First-principles data

LAK on r²SCAN geometries predicts that a Zn atom (bonded to 4 O at 1.96 to 2.08 Å) in a-In–Ga–Zn–O with cation ratio In:Ga:Zn = 3:1:2 (defect-free, quenched sample 1) (remark: such values missed their lab check; a learned potential made the glass) has a ⁶⁷Zn quadrupole coupling C_Q (eQV_zz/h) of 19.6 MHz. DFT (LDA) predicts that an anatase cell of 8 TiO₂ units with 1 of its oxygen atoms replaced by sulfur (stress-free) (remark: the same calculation in r2SCAN+rVV10 missed its lab check; these methods wrongly put other TiO2 phases below rutile) has a relative phase energy E − E(rutile) of -33.5 meV per formula unit. DFT-r2SCAN predicts that a Ge dopant on a P site in cubic aluminum phosphide has a net atomic charge of Ge from Bader analysis, defect charge state 0 of -2.02 e and a net atomic charge of Ge from Bader analysis, defect charge state -1 of -2.44 e. r²SCAN ΔSCF gives an O atom (neighbours Zn at 1.96 Å (which has 5 O), In at 2.11 Å (6 O), In at 2.13 Å (3 O); 3.06 Å from the defect) at an O vacancy holding one H (charge -1; as H on metal; the missing O was bonded to 3 In and 1 Zn; nearest metals In at 1.7 Å, In at 2.0 Å, In at 2.3 Å, In at 3.5 Å and In at 3.9 Å) in amorphous In-Ga-Zn oxide (In:Ga:Zn = 10:1:1) (remark: not checked against measurements; a learned potential made the glass; it may ionize in a larger cell; metals trap two of the electrons, and in HSE06 such forms are almost never as stable as charge +1; without the cell's charged background, about 0.2 eV higher per unit of positive charge) an O 1s XPS binding energy shift vs. the mean over O atoms in the defect-free film of -0.32 eV. r²SCAN + transition-state theory with r²SCAN vibrations predicts that niobium disilicide in P6₂22 (0.2 at.% excess Nb) (remark: this method missed its lab check on diffusion in compounds; a lower path may exist) has an activation energy for net-transport (non-tracer) diffusion of Nb along the c axis at 300 °C of 1.66 eV, a log10 of the mass-transport (non-tracer) diffusion coefficient of Nb along the c axis in cm²/s at 100 °C of -27.1, a log10 of the mass-transport (non-tracer) diffusion coefficient of Nb along the c axis in cm²/s at 300 °C of -19.1, a log10 of the mass-transport (non-tracer) diffusion coefficient of Nb along the c axis in cm²/s at 400 °C of -17.0, a frequency factor D0 for net transport of niobium along c, as distinct from tracer diffusion of 3e-05 cm²/s and a c-axis diffusion activation volume of Nb for net transport, not tracer diffusion of 0.26 atomic volumes. DFT-r2SCAN predicts that C at the coincidence interface of Cu(111) with Ru(0001) (most stable site, one solute atom per 0.72 nm², matched at 13:12 surface cells, rotated by 16.1°, Ru strained by -2.7% and -2.7%) (remark: an idealized interface, with no sites tried inside the Ru) has a distance between the carbon solute and its closest ruthenium neighbor of 1.96 angstrom, a distance between the carbon solute and its closest copper neighbor of 1.96 angstrom, a Bader charge of the carbon solute of -0.88 e and a carbon solute atomic volume from Voronoi analysis of 8.3 Å^3. r²SCAN+rVV10 predicts that wurtzite GaN co-doped with Li (2.08% of cation sites) and Si (4.17% of cation sites) (stress-free, one quasi-random Ga45Si2LiN48 cell) has a (Z*11 + Z*22)/2 of Ga, mean, with axis 3 along c of 2.64 e, a mean Born dynamical charge of Ga along [0001] or [001] (c axis) of 2.77 e, a (Z*11 + Z*22)/2 of Si, mean, with axis 3 along c of 3.12 e, a mean Born dynamical charge of Si along [0001] or [001] (c axis) of 3.24 e, a (Z*11 + Z*22)/2 of Li, mean, with axis 3 along c of 0.93 e and a mean Born dynamical charge of Li along [0001] or [001] (c axis) of 1.00 e. r²SCAN+rVV10 gives the reaction N-H* + SiH2(NEt2)2 → N-SiH2(NEt2)* + HNEt2 (SiH2(NEt2)2 = bis(diethylamino)silane) on a-Si₃N₄ with an areal density of 4.3 per nm² for NH₂ and 4.3 per nm² for NH (2.33 nm² cell) (remark: its edge-sharing tetrahedra may be unusually reactive; one patch of a glass that a learned potential made; the slab has a lower form) a bond distance of the new Si-N bond in the final state of 1.70 angstrom.